According to DFT-PBE, Al1 Ga2 In1 O6 (Cm, monoclinic) (remark: doubtful: it includes the strain energy of another functional's geometry) has a formation energy of -2.02 eV/atom.

At the PET-OMat-S (machine-learned potential) level, C1 N4 Ta2 W3 (Amm2, orthorhombic) shows a formation energy of -0.58 eV/atom.

According to PET-OMAD-S (machine-learned potential), Ag3 Hg3 Sn2 (Pmm2, orthorhombic) has a formation energy of 0.03 eV/atom.

At the LAK level, epsilon-FeSi-type NiSi (remark: doubtful: it includes the strain energy of another functional's geometry) shows a formation energy of -0.25 eV/atom. As measured, NiSi (Pnma) has a formation enthalpy of -89.6 kJ/mol (298 K).

At the DFT (r2SCAN) level, Au1 Fe6 Pt1 (P4/mmm, tetragonal) (remark: doubtful: it includes the strain energy of another functional's geometry) shows a formation energy of -0.01 eV/atom.

At the DFT-PBE level, Si2 Sn1 (Fm-3m, cubic) shows a formation energy of 0.74 eV/atom.

At the DFT (r2SCAN) level, C1 N5 Nb3 V3 (Cm, monoclinic) (remark: doubtful: it includes the strain energy of another functional's geometry) shows a formation energy of -1.03 eV/atom.

At the DFT-PBEsol level, Ga1 In1 N2 (P3m1, trigonal) (remark: doubtful: it includes the strain energy of another functional's geometry) shows a formation energy of -0.24 eV/atom.

According to DFT (LDA), Pb3SiC2 (P3m1) (remark: doubtful: it includes the strain energy of another functional's geometry) has a formation energy of 0.60 eV/atom.

At the DFT-PBEsol level, rammelsbergite (NiAs2) (Pnnm) shows a formation energy of -0.30 eV/atom.

According to DFT-PBEsol, In1 La6 Mg1 (P4/mmm, tetragonal) has a formation energy of -0.17 eV/atom.

According to DFT (r2SCAN), Ge1 Si3 Sn4 (Pmm2, orthorhombic) has a formation energy of 0.13 eV/atom.

According to DFT-PBEsol, Ge1 O8 Si2 Zr1 (I-4, tetragonal) has a formation energy of -2.56 eV/atom.

At the DFT-PBE level, C3 Si2 Sn1 (P3m1, trigonal) shows a formation energy of 0.23 eV/atom.

According to PET-OMAD-S (machine-learned potential), Hf1 Se4 Si1 (Cmmm, orthorhombic) has a formation energy of -0.63 eV/atom.

According to DFT-PBEsol, Cu3 Ni1 Pt2 (Cm, monoclinic) has a formation energy of -0.10 eV/atom.